DFT results

compound, system, method, remark, ETS − E(separated reactants) [eV], barrier height measured from the adsorbed state [eV], "increase in TS energy caused by the inhibitor, relative to the uninhibited surface, each at its best site [eV]"
amorphous SiO2 with 4.1 OH per 100 Å² of surface, "reaction WF6 → WF5* + F* at a full inhibitor layer of (dimethylamino)trimethylsilane (bound by SiMe3(NMe2) + H* → SiC3H9* + C2H7N; 2.8 per nm²), less one molecule per cell,, 1.45 nm² cell", optB88-vdW//r2SCAN+rVV10, not checked against measurements; an unconfirmed saddle; one patch of a glass that a learned potential made; the slab has a lower form, 0.25, 0.76, -0.14